Compound	Symmetry	Functional	Result
Fe2MnGa	Immm	r2SCAN	plasma frequency 5.42 eV; rms Fermi velocity 4.90 ×10⁵ m/s; resistivity times mean free path 10.8 ×10⁻¹⁶ Ω m²; lowest plasma frequency 5.38 eV; highest plasma frequency 5.48 eV; resistivity times mean free path along best axis 10.0 ×10⁻¹⁶ Ω m²
CaIr3P2	C2/m	r2SCAN	plasma frequency 2.67 eV; rms Fermi velocity 3.80 ×10⁵ m/s; resistivity times mean free path 27.5 ×10⁻¹⁶ Ω m²; lowest plasma frequency 1.48 eV; highest plasma frequency 3.24 eV; resistivity times mean free path along best axis 18.2 ×10⁻¹⁶ Ω m²
CsUZrTe5	Pmma, No. 51	r2SCAN+rVV10	plasma frequency 2.27 eV; rms Fermi velocity 4.89 ×10⁵ m/s; resistivity times mean free path 64.0 ×10⁻¹⁶ Ω m²; lowest plasma frequency 0.13 eV; highest plasma frequency 3.83 eV; resistivity times mean free path along best axis 25.6 ×10⁻¹⁶ Ω m²
HfCoSi2	Immm, No. 71	r2SCAN	plasma frequency 2.51 eV; rms Fermi velocity 2.73 ×10⁵ m/s; resistivity times mean free path 23.3 ×10⁻¹⁶ Ω m²; lowest plasma frequency 1.95 eV; highest plasma frequency 3.33 eV; resistivity times mean free path along best axis 14.2 ×10⁻¹⁶ Ω m²
SrPd2In4	Pnma, No. 62	r2SCAN	plasma frequency 4.21 eV; rms Fermi velocity 6.18 ×10⁵ m/s; resistivity times mean free path 18.2 ×10⁻¹⁶ Ω m²; lowest plasma frequency 2.84 eV; highest plasma frequency 5.64 eV; resistivity times mean free path along best axis 10.8 ×10⁻¹⁶ Ω m²
Ba2SbO2Se2	I4/mmm, No. 139	r2SCAN	plasma frequency 2.16 eV; rms Fermi velocity 5.16 ×10⁵ m/s; resistivity times mean free path 55.4 ×10⁻¹⁶ Ω m²; lowest plasma frequency 0.40 eV; highest plasma frequency 2.63 eV; resistivity times mean free path along best axis 37.4 ×10⁻¹⁶ Ω m²
Fe2VGe	Fm-3m, No. 225	r2SCAN	plasma frequency 3.66 eV; rms Fermi velocity 4.29 ×10⁵ m/s; resistivity times mean free path 16.8 ×10⁻¹⁶ Ω m²
LaCo6As4	P-6m2, No. 187	r2SCAN	plasma frequency 2.05 eV; rms Fermi velocity 2.04 ×10⁵ m/s; resistivity times mean free path 26.6 ×10⁻¹⁶ Ω m²; lowest plasma frequency 1.23 eV; highest plasma frequency 3.09 eV; resistivity times mean free path along best axis 12.8 ×10⁻¹⁶ Ω m²
Y8AsP4S3	R-3m, No. 166	r2SCAN	plasma frequency 4.58 eV; rms Fermi velocity 8.38 ×10⁵ m/s; resistivity times mean free path 19.9 ×10⁻¹⁶ Ω m²; lowest plasma frequency 4.48 eV; highest plasma frequency 4.63 eV; resistivity times mean free path along best axis 19.6 ×10⁻¹⁶ Ω m²
NiIrCuGa	F-43m, No. 216	r2SCAN	plasma frequency 5.21 eV; rms Fermi velocity 5.37 ×10⁵ m/s; resistivity times mean free path 12.1 ×10⁻¹⁶ Ω m²
YSc3Ag4	P4/mmm, No. 123	r2SCAN	plasma frequency 4.80 eV; rms Fermi velocity 5.19 ×10⁵ m/s; resistivity times mean free path 11.6 ×10⁻¹⁶ Ω m²; lowest plasma frequency 4.39 eV; highest plasma frequency 4.99 eV; resistivity times mean free path along best axis 10.6 ×10⁻¹⁶ Ω m²
Y3Ru2Ga9	Immm, No. 71	r2SCAN	plasma frequency 2.41 eV; rms Fermi velocity 3.54 ×10⁵ m/s; resistivity times mean free path 35.3 ×10⁻¹⁶ Ω m²; lowest plasma frequency 1.68 eV; highest plasma frequency 3.02 eV; resistivity times mean free path along best axis 23.6 ×10⁻¹⁶ Ω m²
Y3Ni2In4	P-6, No. 174	r2SCAN	plasma frequency 3.04 eV; rms Fermi velocity 4.75 ×10⁵ m/s; resistivity times mean free path 26.1 ×10⁻¹⁶ Ω m²; lowest plasma frequency 1.60 eV; highest plasma frequency 4.76 eV; resistivity times mean free path along best axis 11.1 ×10⁻¹⁶ Ω m²
HfNiGe	Pnma, No. 62	r2SCAN	plasma frequency 1.10 eV; rms Fermi velocity 2.65 ×10⁵ m/s; resistivity times mean free path 121 ×10⁻¹⁶ Ω m²; lowest plasma frequency 0.86 eV; highest plasma frequency 1.33 eV; resistivity times mean free path along best axis 87.8 ×10⁻¹⁶ Ω m²
Ca2Cu4ZnGa3	P-4m2, No. 115	r2SCAN	plasma frequency 5.88 eV; rms Fermi velocity 7.19 ×10⁵ m/s; resistivity times mean free path 10.8 ×10⁻¹⁶ Ω m²; lowest plasma frequency 5.37 eV; highest plasma frequency 6.13 eV; resistivity times mean free path along best axis 9.69 ×10⁻¹⁶ Ω m²
La6Mg23Te	Fm-3m	r2SCAN	plasma frequency 1.83 eV; rms Fermi velocity 2.31 ×10⁵ m/s; resistivity times mean free path 37.7 ×10⁻¹⁶ Ω m²
BaAl3Ge2	C2/m, No. 12	r2SCAN	plasma frequency 2.06 eV; rms Fermi velocity 4.74 ×10⁵ m/s; resistivity times mean free path 61.1 ×10⁻¹⁶ Ω m²; lowest plasma frequency 1.25 eV; highest plasma frequency 2.90 eV; resistivity times mean free path along best axis 35.1 ×10⁻¹⁶ Ω m²
Mg4Pt7Si6	Im-3m, No. 229	r2SCAN	plasma frequency 1.41 eV; rms Fermi velocity 2.96 ×10⁵ m/s; resistivity times mean free path 77.3 ×10⁻¹⁶ Ω m²
ordered Ba0.5Sr0.5RhGe	P4mm, No. 99	r2SCAN+rVV10	plasma frequency 2.69 eV; rms Fermi velocity 3.88 ×10⁵ m/s; resistivity times mean free path 27.6 ×10⁻¹⁶ Ω m²; lowest plasma frequency 2.47 eV; highest plasma frequency 3.07 eV; resistivity times mean free path along best axis 21.4 ×10⁻¹⁶ Ω m²
MnCo4Zn	C2/m, No. 12	r2SCAN	plasma frequency 5.57 eV; rms Fermi velocity 4.73 ×10⁵ m/s; resistivity times mean free path 10.6 ×10⁻¹⁶ Ω m²; lowest plasma frequency 5.43 eV; highest plasma frequency 5.76 eV; resistivity times mean free path along best axis 9.93 ×10⁻¹⁶ Ω m²
CaCuSi	P-6m2, No. 187	r2SCAN	plasma frequency 5.32 eV; rms Fermi velocity 6.92 ×10⁵ m/s; resistivity times mean free path 13.0 ×10⁻¹⁶ Ω m²; lowest plasma frequency 3.84 eV; highest plasma frequency 5.92 eV; resistivity times mean free path along best axis 11.5 ×10⁻¹⁶ Ω m²
NiPd4Ag	P4/mmm, No. 123	r2SCAN	plasma frequency 6.07 eV; rms Fermi velocity 5.89 ×10⁵ m/s; resistivity times mean free path 9.27 ×10⁻¹⁶ Ω m²; lowest plasma frequency 5.25 eV; highest plasma frequency 6.44 eV; resistivity times mean free path along best axis 7.91 ×10⁻¹⁶ Ω m²
ordered BaPd3As0.5P0.5	R-3m, No. 166	r2SCAN	plasma frequency 2.81 eV; rms Fermi velocity 3.51 ×10⁵ m/s; resistivity times mean free path 24.4 ×10⁻¹⁶ Ω m²; lowest plasma frequency 2.30 eV; highest plasma frequency 3.03 eV; resistivity times mean free path along best axis 21.6 ×10⁻¹⁶ Ω m²
La3Al4Si2	C2/m, No. 12	r2SCAN	plasma frequency 3.17 eV; rms Fermi velocity 5.32 ×10⁵ m/s; resistivity times mean free path 27.0 ×10⁻¹⁶ Ω m²; lowest plasma frequency 2.51 eV; highest plasma frequency 3.47 eV; resistivity times mean free path along best axis 22.8 ×10⁻¹⁶ Ω m²